Calculated properties

| Crystal | Space group | System | Theory | Remark | Result |
|---|---|---|---|---|---|
| α-cristobalite SiO2(101) with 4.9 single silanols per nm² | - | reaction O-SiMe(OMe)2* + H2O → O-SiMe(OH)(OMe)* + MeOH (co-reactant's ligand exchange; following O-H* + SiMe(OMe)3 → O-SiMe(OMe)2* + MeOH; the grafted Si is bonded to one O of the surface), 1.63 nm² cell | transition-state theory on HSE06-D3(BJ)//r2SCAN+rVV10 with a ωB97M-V cluster correction | r2SCAN+rVV10 missed its lab check on barriers; a higher saddle may lie on the way | log10 of the rate of crossing the barrier in s⁻¹ (from the gas at 1 Torr, per free site, 100 °C) -8.6; log10 of the rate of crossing the barrier in s⁻¹ (from the gas at 1 Torr, per free site, 200 °C) -6.7; log10 of the rate of crossing the barrier in s⁻¹ (from the gas at 1 Torr, per free site, 300 °C) -5.5; log10 of the rate of crossing the barrier in s⁻¹ (from the gas at 1 Torr, per free site, 400 °C) -4.6; log10 of the rate constant of crossing the barrier in s⁻¹ (from the adsorbed state, 100 °C) -6.1; log10 of the rate constant of crossing the barrier in s⁻¹ (from the adsorbed state, 200 °C) -2.5 |
| amorphous 1:1:2 indium-gallium-zinc oxide | - | O atom (bonded to 2 Ga and 1 Zn; 3.85 Å from the defect) at an O vacancy with one H 4.3 Å away (charge -1; as H on metal; the missing O was bonded to 2 In and 2 Zn; the metals nearest to the vacant site are In at 1.7 Å, Zn at 1.9 Å, Zn at 2.0 Å, Zn at 2.6 Å and Zn at 3.3 Å) | HSE06 on r2SCAN geometries | such values missed their lab check; a learned potential made the glass; it may ionize in a larger cell; metals trap two of the electrons, and in HSE06 such forms are almost never as stable as charge +1; includes a lasting rearrangement of the glass | quadrupole coupling C_Q of ¹⁷O -4.44 MHz |
| one P atom on free-standing monolayer h-BN with a single B vacancy whose 3 rim atoms are replaced by O | - | at the transition state for passing through | rev-vdW-DF2 on r2SCAN+rVV10 geometries | bonds of the sheet break open | net spin moment 1 μB |
| amorphous In-Zn oxide (In:Zn = 2:1) | - | O atom (bonded to 4 In at 2.08 to 2.31 Å), defect-free, quenched sample 4 | r2SCAN | such values missed their lab check; a learned potential made the glass | quadrupole coupling C_Q of ¹⁷O -2.56 MHz; field-gradient asymmetry η 0.43 |
| α-AlF$_3$(11$\bar{2}$0) | - | reaction AlBr* + F* + HBr(g) → AlBr2* + HF(g) at a top Al atom (originally bonded to 5 F), 1.39 nm² cell | ωB97M-V//r2SCAN+rVV10 | not checked against measurements; a state may be metastable | reaction energy of the ligand's uptake 0.76 eV |
| germanium | Fd$\bar{3}$m, no. 227 | ordered alloy formed by replacing 1 out of every 16 Ge atoms with Al, neutral Ge15Al cell of symmetry F-43m, in shear on (111) along [11-2], other stresses relaxed | PBEsol | - | true shear stress (at 1.4% shear strain) 0.41 GPa; true shear stress (at 3.5% shear strain) 1.04 GPa; true shear stress (at 7% shear strain) 2.00 GPa; true shear stress (at 10.5% shear strain) 2.91 GPa; true shear stress (at 14% shear strain) 3.67 GPa; true shear stress (at 17.5% shear strain) 4.22 GPa |
| adsorbed BH$_2$I on Mo(111) | - | - | detailed balance with unit sticking on r2SCAN+rVV10//rev-vdW-DF2 | the same calculation in rev-vdW-DF2 missed its lab check on binding energies; some starts fell apart, so it may be short-lived | log10 of the desorption rate constant in s⁻¹ (200 °C) 8.3; log10 of the desorption rate constant in s⁻¹ (300 °C) 9.4; log10 of the desorption rate constant in s⁻¹ (400 °C) 10.2 |
| bare cubic TaN(100), distorted | - | N atom (in C12H30N4W; bonded to C and W, and to Ta of the surface; one of 2 alike) of reacted W(NtBu)2(NMe2)2 (split into C10H24N3W (on N and Ta) and C2H6N (on Ta)), coverage 0.65 per nm² | r2SCAN ΔSCF on r2SCAN+rVV10 geometries | its lab check passed, but had no case like this; the thin slab distorts; the surface is metastable, as it has a lower form; the slab is probably too thin, so it may be 0.4 eV off; other products may be lower | core-level N 1s binding energy (from the Fermi level, calibrated to one measured line) 397.68 eV; core-level N 1s binding-energy shift (relative to the substrate's own line) -0.75 eV; initial-state part of the N 1s shift (relative to the substrate's own line) -1.13 eV; final-state (screening) part of the N 1s shift (relative to the substrate's own line) 0.38 eV |
| wurtzite polymorph of GaN with As substituting for 2.08 of every 100 anions | - | stress-free, Ga48N47As cell, lowest unconstrained path found for polarization reversal in 48 formula units | HSE06 on r2SCAN+rVV10 geometries | not checked against measurements | switching barrier 105.3 meV per formula unit |
| (0001) face of β-Si$_3$N$_4$ bearing 6.0 NH$_2$ and 6.0 NH per 100 Å² | - | reaction N-AlEt2* + NH3 + NH3 → N-AlEt(NH2)* + C2H6 + NH3 (co-reactant's ligand exchange; following N-H* + AlEt3 → N-AlEt2* + C2H6; the grafted Al is bonded to one N and two NH2 of the surface), 1.50 nm² cell | r2SCAN+rVV10 | - | highest occupied level of the slab (after the step, with any gaseous product gone, relative to vacuum) -4.49 eV; lowest unoccupied level of the slab (after the step, with any gaseous product gone, relative to vacuum) -0.83 eV; change in the cell's outward dipole (after the step, with any gaseous product gone, from the surface before the step) 0.17 e Å |
| orthorhombic disilicon dinitride oxide | Cmc2$_1$, no. 36 | vacancy–fluorine complex (v$_{Si}$–F$_{O}$), charge -1, C1 symmetry | r2SCAN | - | bond length F-Si (at the defect) 1.581 Å; net spin moment 2 μB |
| rhombohedral YOF | R-3m | Se on O's site | r2SCAN | - | distance from the Se atom to its nearest neighbour, O (charge +6) 1.71 Å; displacement of the Se atom from the lattice site (charge +6) 2.26 Å; distance from the Se atom to its nearest neighbour, O (charge +4) 1.85 Å; displacement of the Se atom from the lattice site (charge +4) 1.95 Å; distance from the Se atom to its nearest neighbour, O (charge +2) 1.85 Å; displacement of the Se atom from the lattice site (charge +2) 0.40 Å |
| iodine transfer from adsorbed SiIN(C(CH$_3$)(NCH$_3$))(CH$_3$) to the Co/Si-terminated CoSi$_2$(110) surface leaving adsorbed SiN(C(CH$_3$)(NCH$_3$))(CH$_3$) | - | - | harmonic transition-state theory on optB88-vdW//rev-vdW-DF2 | the same calculation in rev-vdW-DF2 missed its lab check on barriers; the barrier may be too low, as DFT didn't follow the whole path | log10 of the forward rate constant in s⁻¹ (200 °C) 8.7; log10 of the forward rate constant in s⁻¹ (300 °C) 9.3; log10 of the forward rate constant in s⁻¹ (400 °C) 9.8; log10 of the backward rate constant in s⁻¹ (300 °C, per site at unit coverages) 4.0 |
| beta-Ga2O3 | C2/m | Be on Ga's site next to Sn on Ga's site, charge +1, spin 1/2, on the Ga site with 4 O at a mean 1.84 Å and the Ga site with 6 O at a mean 2.00 Å, about Cs symmetry | DD-PBE0 on HSE06 geometries | - | net spin on all the Be atoms -0.01 electrons; net spin on all the Ga atoms -0.01 electrons; net spin on all the O atoms 1.02 electrons; net spin on all the Sn atoms 0.00 electrons |
| fluorite PtAl2(110) with 16.2 O atoms per nm², deposited at random and annealed | - | mean of 2 samples, 148 Å² surface cell | r2SCAN | - | mean Al-O bond length between added atoms and the substrate 1.80 Å |
| CH on Si-terminated tetragonal WSi$_2$(112) in the presence of preadsorbed fluorine (4.8 × 10¹⁴ atoms/cm²) | - | 1.24 nm² cell | optB88-vdW//rev-vdW-DF2 | the same calculation in rev-vdW-DF2 missed its lab check on clean surfaces; the surface itself rearranges | change in adsorption energy from the clean surface (positive if weaker) 0.01 eV |